Simulation summary

According to r²SCAN, Cd3O2S (space group Cc) (remark: without LO-TO splitting) has a maximum zone-center phonon frequency (no LO-TO splitting) of 449 cm-1.

According to HSE06 with spin–orbit coupling, hole carriers in ordered W0.75Mo0.25Se1.5S0.5 (space group P3m1) has a S at carrier concentration 1e+18 cm⁻³ and T = 300 K of 469 uV/K, a S at carrier concentration 1e+19 cm⁻³ and T = 300 K of 272 uV/K, a S at carrier concentration 1e+20 cm⁻³ and T = 300 K of 101 uV/K and a S at carrier concentration 1e+21 cm⁻³ and T = 300 K of 26 uV/K.

At the r²SCAN level, LaPtGa (space group Pnma) shows a vibrational free energy at 50 K of 19 meV atom⁻¹, a vibrational free energy at 100 K of 12 meV atom⁻¹, a vibrational free energy at 200 K of -17 meV atom⁻¹, a vibrational free energy at 298 K of -57 meV atom⁻¹, a vibrational free energy at 600 K of -225 meV atom⁻¹ and a vibrational free energy at 1000 K of -507 meV atom⁻¹.

According to HSE06 with spin–orbit coupling, holes in chalcopyrite MgSiP2 (space group I-42d) has a S at carrier concentration 1e+18 cm⁻³ and T = 300 K of 416 uV/K, a S at carrier concentration 1e+19 cm⁻³ and T = 300 K of 236 uV/K, a S at carrier concentration 1e+20 cm⁻³ and T = 300 K of 145 uV/K and a S at carrier concentration 1e+21 cm⁻³ and T = 300 K of 96 uV/K.

At the r2SCAN with spin–orbit coupling level, n-type carriers in HfS3 (hafnium trisulfide) (space group Cmcm) shows a S at carrier concentration 1e+18 cm⁻³ and T = 900 K of -659 uV/K, a S at carrier concentration 1e+19 cm⁻³ and T = 900 K of -465 uV/K, a S at carrier concentration 1e+20 cm⁻³ and T = 900 K of -274 uV/K and a S at carrier concentration 1e+21 cm⁻³ and T = 900 K of -126 uV/K.

According to r²SCAN, ordered Ga0.2Al0.8P (space group Imm2) (at 300 K) has a lattice thermal conductivity (κ_l) along [100] of 56 W/(m·K), a lattice thermal conductivity κ_l in the b direction of 33 W/(m·K) and a lattice thermal conductivity κ_l in the c direction of 43 W/(m·K).

According to r²SCAN, double perovskite Sr2YSbO6 has a mean onsite force constant of the strontium atoms of 105 N/m, a mean onsite force constant of the yttrium atoms of 273 N/m, a mean onsite force constant of the antimony atoms of 592 N/m and a mean onsite force constant of the oxygen atoms of 184 N/m.

At the r2SCAN with spin–orbit coupling level, hole carriers in RbSbBrF3 (space group P-1) (remark: The holes are so heavy that they may hop rather than move in bands, which the calculation assumes) shows a S at carrier concentration 1e+18 cm⁻³ and T = 900 K of 790 uV/K, a S at carrier concentration 1e+19 cm⁻³ and T = 900 K of 592 uV/K, a S at carrier concentration 1e+20 cm⁻³ and T = 900 K of 393 uV/K and a S at carrier concentration 1e+21 cm⁻³ and T = 900 K of 191 uV/K.